Calculated properties

Task: estimate the MACE-MPA-0+D3(BJ) (machine-learned potential) result for ordered ZnZr0.5Ti0.5O3 (C2/m, #12) (remark: doubtful: the cell and its end members may not have kept one structure).
Answer: excess enthalpy over a mechanical mixture of C2/m ZnZrO3 and C2/m ZnTiO3 14.75 meV atom⁻¹